Computed values

AuLi₂AsTe₄ in P4̄2m, tetragonal was studied in revPBE, where its average DOS within approximately ±0.2 eV of the Fermi level equals 0.342 states/eV per atom.
Within SCAN, Sr2ZrMnO6 in P4/mmm (remark: not the ground state) is found to have a highest spin moment of any atom of 2.706 Bohr magnetons.
SnGeSb4Te8 in C2/m (-1% biaxial strain in the (100) plane) was studied in rev-vdW-DF2, where its E_strained − E_unstrained equals 1.422 meV per atom and its ⟨σ∥⟩ (tension positive) equals -0.714 GPa.
Within non-SCC DFTB (tight binding), β-tridymite SiO₂ in P6₃/mmc, hexagonal (+1.6% uniaxial strain parallel to [0001]) is found to have a frequency of the lowest Γ-point optical mode (negative values denote imaginary frequencies) of -105.4 1/cm.
When RbBr (Fm-3m) is measured, the band gap is 7.4 eV (rocksalt). rock-salt RbBr in Fm-3m was studied in HSE06+D4, where its computed minimum direct energy gap equals 5.330 eV.
Li3AlAs2Mo2O14 in P-1 (+2.4% uniaxial strain along [001], other dimensions held) was studied in DFT-PBE, where its E_strained − E_unstrained equals 2.296 meV per atom and its uniaxial stress σ (positive in tension) equals 3.011 GPa.
ScVPSb in P63mc was studied in PET-MAD-S 1.6 (machine-learned potential), where its V/N equals 18.5 Å³ per atom.
Mn₃CrGeO₇ in P6₃, hexagonal was studied in PBE+U, where its E_f equals -2.07 eV/atom.
Within PBE+U, Ca₂LuVO₆ in P2₁/c, monoclinic is found to have a V/N of 12.3 Å³ per atom.
TaW2Mo2C5 in P-6m2 (P-6m2 order with 13% unlike pairs) was studied in DFT-PBEsol, where its E_f equals -0.24 eV/atom.
Zn4Se3Te in Cm was studied in DFT-PBEsol, where its calculated density equals 5.492 g/cc, its mean nearest-neighbour distance equals 2.455 Å, its cell parameter a equals 13.46 Å, its lattice parameter b equals 4.066 Å, its lattice parameter c equals 7.027 Å and its angle between the a and c axes of the conventional cell equals 100.1 degrees.
Li₂HfWO₆ in R3, rhombohedral (+3% [0001]/[11̄00] shear strain) was studied in DFT-PBE, where its E_strained − E_unstrained equals 2.628 meV per atom and its shear stress σs equals 2.546 GPa.